First-principles data

Calculations on the (100) surface of RhCo2Ni (space group I4/mmm) (7.1 Å film) with DFT (r2SCAN) yield a mean NN distance of 2.490 angstrom, a film thickness t from the outermost nuclear positions of 5.455 angstrom and a minimum nearest-neighbour distance of 2.484 angstrom.